Computed values

r²SCAN predicts that Mn at the Ti position (next to 5 N) in TiNbCN (space group P-6m2) (Mn doping level: 16.7%) has a lattice constant a of 3.625 Å, a lattice constant c of 12.87 Å, a mean distance from the doped site to its 5 nearest neighbours of 2.054 Å and a change in volume per atom of -0.153 %.
LDA gives NbWO4 (space group Cmmm) a lattice constant a of 6.939 Å, a lattice constant b of 6.994 Å and a lattice constant c of 2.748 Å.